GGA-PBEsol gives Hf3TaN4 (space group P4/mmm, no. 123) (in the Hf3ZrN4 lattice) a D(E) averaged from about 0.2 eV below to about 0.2 eV above EF of 0.314 states/eV per atom.